{"formula": "NaGeP", "sg": "P63mc", "xc": "r2SCAN", "heat of formation [eV atom⁻¹]": -0.37}
{"formula": "SrCaAg2Bi2", "sg": "P21/m", "xc": "PBEsol", "heat of formation [eV atom⁻¹]": -0.60}
{"formula": "CsCuSe4", "sg": "P212121", "xc": "r²SCAN+rVV10", "heat of formation [eV atom⁻¹]": -0.51}
{"formula": "KNbB2O6", "sg": "Cc", "xc": "r²SCAN+rVV10", "heat of formation [eV atom⁻¹]": -2.72}
{"formula": "BiO(HCO2)", "sg": "P21/m", "xc": "r2SCAN", "heat of formation [eV atom⁻¹]": -1.08}
{"formula": "Rb2Cd(CO3)2", "sg": "R-3m", "xc": "r2SCAN", "heat of formation [eV atom⁻¹]": -1.70}
{"formula": "KP2N3F2", "sg": "Pmn21", "xc": "r2SCAN", "heat of formation [eV atom⁻¹]": -1.51}
{"formula": "Ca2Mg4Cd5", "sg": "Ibam", "xc": "PBEsol", "heat of formation [eV atom⁻¹]": -0.20}